Calculated properties

PET-OMat-S (machine-learned potential) predicts that cubic perovskite SrNbO3 in #221 (under biaxial strain of -1.2% in the (001) plane) has an E(ε) − E(0) of 4.617 meV/atom and an average in-plane stress (tensile positive) of -4.601 GPa.